monoclinic KLiMg2Br6 in C2/c
functional: r2SCAN+rVV10
energy above the ground-state hull: 94 meV/atom
crystal binding energy relative to isolated atoms: 3.19 eV per atom
density: 2.98 g/cm3